DFT results

compound & case & method & remark & ΔEel for the reaction [eV] & ΔrG at 200 °C, pi = 1 bar for every gas [eV] & ΔrG at 300 °C, pi = 1 bar for every gas [eV] & ΔrG at 400 °C, pi = 1 bar for every gas [eV] \\
\hline
the reaction MoCp(CO)2(NO)(g) + 14/5 CH3OH(g) → Mo(s) + 3/5 CpH(g) + 29/5 HCHO(g) + HCN(g) & - & optB88-vdW//rev-vdW-DF2 & this method missed its lab check, putting depositions too far uphill & 5.17 & 2.02 & 1.48 & 0.95 \\
ruthenium deposition via RuCl4(g) → Ru(s) + 2 Cl2(g) & - & rev-vdW-DF2 & this method missed its lab check, putting depositions too far uphill & 1.52 & 1.00 & 0.90 & 0.80 \\
reaction 3/2 RuSi(s) + Ru(chd)(CO)3(g) → 3/2 SiO2(s) + 5/2 Ru(s) + 7 C(s) + 2 CH4(g) & chd: 1,3-cyclohexadiene & r²SCAN+rVV10//rev-vdW-DF2 & this method missed its lab check, putting depositions too far uphill & -9.77 & -9.67 & -9.65 & -9.61 \\
reaction 2 NiAl(s) + Al(CH3)3(g) → Ni2Al3(s) + 3/4 C(s) + 9/4 CH4(g) & - & RPBE//rev-vdW-DF2 & this method missed its lab check, putting depositions too far uphill & -1.58 & -1.86 & -1.92 & -1.98 \\
reaction TiCpCl3(g) + 5/2 [AlI3]2(g) + 15/2 H2(g) → Al3Ti(s) + AlCp(g) + AlCl3(g) + 15 HI(g) & - & rev-vdW-DF2 & this method missed its lab check, putting depositions too far uphill & 17.06 & 12.17 & 11.28 & 10.41 \\
reaction Ir(MeCp)(cod)(g) + 7 N2H4(g) → Ir(s) + 14 HCN(g) + 33/2 H2(g) & cod: 1,5-cyclooctadiene & r²SCAN+rVV10//rev-vdW-DF2 & this method missed its lab check, putting depositions too far uphill & 19.26 & -0.61 & -3.80 & -7.04 \\
reaction Ta((CH3)3CN)(N(CH3)2)3(g) + 3 AlH3(N(CH3)3)(g) → Al3Ta(s) + (CH3)3CNH2(g) + 3 N(CH3)3(g) + 3 CH3NCH2(g) + 5 H2(g) & - & optB88-vdW//rev-vdW-DF2 & this method missed its lab check, putting depositions too far uphill & 3.77 & -1.73 & -2.77 & -3.82 \\
the reaction Ir(C2H4)2Cp(g) + 2 Al(C2H5)3(g) → IrAl(s) + Al(C2H5)2Cp(g) + 5 C2H4(g) + C2H6(g) + H2(g) & - & RPBE//rev-vdW-DF2 & this method missed its lab check, putting depositions too far uphill & -0.75 & -4.35 & -5.01 & -5.66 \\